DFT results

With r2SCAN, we obtain for Ca4Cu4SbAs3 (I4mm) a lattice constant a of 5.994 Å, a lattice constant c of 13.57 Å, a density of 5.184 g/cm³, a mean distance to the nearest neighbour of 2.720 Å, a shortest distance from Ca to its first shell of neighbours of 2.902 Å and a longest distance from Ca to its first shell of neighbours of 3.424 Å. When unstrained MgO2 (Pa-3) is measured, the density is 3.3 g/cm³. With r2SCAN, we obtain for MgO2 (magnesium peroxide) (Pa-3, no. 205) (-2% biaxial strain in the (001) plane) a density of 3.421 g/cm³, a mean distance to the nearest neighbour of 1.674 Å, a shortest distance from Mg to its first shell of neighbours of 2.038 Å, a longest distance from Mg to its first shell of neighbours of 2.082 Å and a strain normal to the (001) plane of 1.252 %. With rVV10, we obtain for Mo1 S2 Se2 V1 (P-6m2, no. 187) an elastic constant C13 of 16.34 GPa, an elastic constant C33 of 49.95 GPa, an elastic constant C44 of 11.67 GPa, a largest spin moment on one atom of 0.766 μB and a Poisson's ratio (Hill average) of 0.257. Calculations on Be1 Mg3 S1 Se1 Te2 (Cm, no. 8) with PBEsol yield a hole mass (harmonic mean over directions) of 0.568 m_e and a highest zone-centre vibration of the computed cell of 447.5 cm⁻¹. Calculations on F6 In2 Zr1 (P-3m1, no. 164) with MS0 yield a theoretical smallest direct gap of 3.815 eV. With r2SCAN, we obtain for Ge1 P4 Si1 Zn2 (I-42m, no. 121) a volume of 19.4 Å³ per atom. With MACE-MPA-0 (machine-learned potential), we obtain for Hf1 Pt5 (Cmmm, no. 65) a shear modulus (Hill average) of 80.32 GPa, a Young's modulus (Hill average) of 215.5 GPa, a Poisson's ratio (Hill average) of 0.342, a longitudinal speed of sound in a polycrystal of 4.113 km/s, a transverse speed of sound in a polycrystal of 2.017 km/s and an elastic Debye temperature of 266.7 K. Calculations on Fe2 Sn1 Zr2 (Cmmm, no. 65) with PBEsol (remark: without LO-TO splitting) yield a top optical phonon of 294 cm⁻¹. Calculations on K3 S4 W1 (I-43m, no. 217) with HSE06 yield a volume of 29.2 Å³ per atom. With SevenNet-l3i5 (machine-learned potential), we obtain for Pt1 Ru1 W2 (I4/mmm, no. 139) a shear modulus (Hill average) of 77.25 GPa, a Young's modulus (Hill average) of 213.7 GPa, an elastic constant C11 of 341.9 GPa, an elastic constant C12 of 306.0 GPa, an elastic constant C13 of 245.4 GPa and an elastic constant C33 of 477.4 GPa. With PBEsol+SOC, we obtain for Pd6CuNiZn4 (I4/mmm) a density of states within about 0.4 eV of the Fermi level of 0.618 states/eV per atom. With r2SCAN+D3(BJ)-ATM, we obtain for Ca1 Cl1 In1 O2 (C2/m, no. 12) an energy of formation of -2.42 eV per atom.